DFT results

a search for hops corrected in HSE06 (with a learned potential, which alone relaxed some or all structures) predicts that double perovskite Ba2ScNbO6 (ion: H, by: interstitial, directions: 3) has a migration barrier for interstitial H in all three directions, by HSE06 of 0.48 eV.